Simulation summary

compound  space group  method  result  experiment
ZnMoO4  P2/c  DFT (r2SCAN)  electronic permittivity 5.46; lowest optical vibration at Γ 91 cm⁻¹; highest vibration at Γ, with the longitudinal shift 899 cm⁻¹; lowest polar vibration 130 cm⁻¹; static birefringence 1.29  -
CuHg2BS4  I-42m  r²SCANh  electronic permittivity 7.96; lowest optical vibration at Γ 37 cm⁻¹; highest vibration at Γ, with the longitudinal shift 604 cm⁻¹  -
Li2Ti6O13  C2/m  r²SCANh  electronic permittivity 4.37; lowest optical vibration at Γ 112 cm⁻¹; highest vibration at Γ, with the longitudinal shift 992 cm⁻¹  -
perovskite BaSnO3  -  r²SCAN0  electronic permittivity 3.85; lowest optical vibration at Γ 138 cm⁻¹; highest vibration at Γ, with the longitudinal shift 743 cm⁻¹  electronic permittivity = 3.3 (single crystal, 298 K, flux-grown)
BaAlBO4  R3  hybrid DFT (HSE06)  electronic permittivity 2.78; lowest optical vibration at Γ 64 cm⁻¹; highest vibration at Γ, with the longitudinal shift 1073 cm⁻¹  -
Be3N2  P6_3/mmc  r²SCANh  electronic permittivity 4.40; lowest optical vibration at Γ 251 cm⁻¹; highest vibration at Γ, with the longitudinal shift 1161 cm⁻¹  -
ordered Mg0.5Zn0.5Te  P-4m2  HSEsol  electronic permittivity 6.16; lowest optical vibration at Γ 55 cm⁻¹; highest vibration at Γ, with the longitudinal shift 306 cm⁻¹  -
La2O2(SO4)  C2/c  r²SCANh  electronic permittivity 3.45; lowest optical vibration at Γ 86 cm⁻¹; highest vibration at Γ, with the longitudinal shift 1230 cm⁻¹  -
KV3O7  C2/m  HSE06, on the structure from r²SCAN  electronic permittivity 4.86  -
zircon-type YVO4  -  r²SCANh  electronic permittivity 3.81; lowest optical vibration at Γ 95 cm⁻¹; highest vibration at Γ, with the longitudinal shift 987 cm⁻¹  -
PaV3O6  R3  HSE06, on the structure from r²SCAN  electronic permittivity 8.18  -
W2Sb2O9  Pbcn  r²SCANh  electronic permittivity 5.05; lowest optical vibration at Γ -30 cm⁻¹; highest vibration at Γ, with the longitudinal shift 1050 cm⁻¹  -